1. Al diffusing along the Ir(111)/TiN(111) CSL interface (N termination), 16:13 heterointerface supercell, azimuthal angle 13.9°, misfit strain of 0.8% and 0.8% accommodated in TiN: r2SCAN (remark: this method missed its lab check; an idealized interface) relative energy of substitutional Al, referenced to the most stable Al state there 0.00 eV, energy difference between the substitutional Al–vacancy pair on Ir sites and the most stable state of Al there 0.71 eV, ΔE of the Al interstitial or interstitialcy vs. the most stable Al configuration there 0.17 eV
2. diffusion of Al along the (20-21)[1-210] symmetric tilt GB in hcp Ru: RPBE (remark: the same calculation in r2SCAN missed its lab check) relative energy of substitutional Al, referenced to the most stable Al state there 0.00 eV, energy difference between the substitutional Al–vacancy pair on Ru sites and the most stable state of Al there 1.71 eV
3. Al diffusion along the symmetrical [1-10] tilt boundary (Σ = 3, (111) boundary plane) in face-centred cubic Rh: r2SCAN (remark: this method missed its lab check) relative energy of substitutional Al, referenced to the most stable Al state there 0.00 eV, energy difference between the substitutional Al–vacancy pair on Rh sites and the most stable state of Al there 1.54 eV
4. Al diffusing along the Rh(111)/TiN(111) CSL interface (Ti termination), 16:13 heterointerface supercell, azimuthal angle 13.9°, misfit strain of -0.4% and -0.4% accommodated in TiN: RPBE (remark: the same calculation in r2SCAN missed its lab check; an idealized interface) relative energy of substitutional Al, referenced to the most stable Al state there 0.00 eV